DFT results

According to rev-vdW-DF2//r2SCAN+rVV10, the reaction O-H* + Hf(NMe2)4 → O-Hf(NMe2)3* + HNMe2 (Hf(NMe2)4 = tetrakis(dimethylamido)hafnium) at a full inhibitor layer of CF3COOH (bound by CF3COOH + OH* → C2O2F3* + H2O; 3.4 per nm²) on amorphous SiO2 surface bearing 4.1 OH groups per nm² (in-plane cell area 1.45 nm²) (remark: not checked against measurements; from a constrained structure, not a true saddle; one patch of a glass that a learned potential made; the slab has a lower form) has a transition-state energy referenced to the reactants at infinite separation of 0.35 eV and a transition-state energy relative to the adsorbed state of 0.72 eV.
According to optB88-vdW//r2SCAN+rVV10, the reaction TaCl5 → TaCl4* + Cl* at a full inhibitor layer of butanethiol (bound by BuSH → C4H9* + S* + ½ H2; 2.7 per nm²) on bare W(110) (1.48 nm² cell) (remark: not checked against measurements; the inhibitors move aside, over an unknown barrier; the top may be a constrained point on the way into the layer) has a transition-state energy referenced to the reactants at infinite separation of -0.53 eV.